TiMo (No. 12), (110) face, 3.9 Å slab; DFT (LDA); average DOS within approximately ±0.2 eV of the Fermi level 0.899 states/eV per atom